| crystal | theory | remark | BDE(0 K) [eV] |
|---|---|---|---|
| splitting of a free CrF2 molecule into neutral CrF and F fragments | CCSD(T)//ωB97X-D3(BJ) | not checked against measurements | 5.28 |